CuZnAuS₂ in R3m, No. 160
functional: DFT (r2SCAN)
magnetic moment: 0.00 μB per atom

MgPdTe in F4̄3m, No. 216
functional: DFT (r2SCAN)
magnetic moment: 0.00 μB per atom

NiAs₂S₄ in Fd3̄m, No. 227
functional: r2SCAN+rVV10
remark: the magnetic order is undecided
magnetic moment: 0.16 μB per atom

In₅Ge₃ in P3̄, No. 147
functional: DFT (r2SCAN)
magnetic moment: 0.00 μB per atom

ZnFeIn₂Ga₂O₇N in Cm, No. 8
functional: r2SCAN+U
magnetic moment: 0.00 μB per atom

AgCd₂AlTe₄ in I4̄2m, No. 121
functional: r2SCAN+rVV10
magnetic moment: 0.00 μB per atom

MgBeSe₂ in I4̄2d, No. 122
functional: DFT (r2SCAN)
magnetic moment: 0.00 μB per atom

NbVS₃ in P6̄m2, No. 187
functional: r2SCAN+rVV10
magnetic moment: 0.00 μB per atom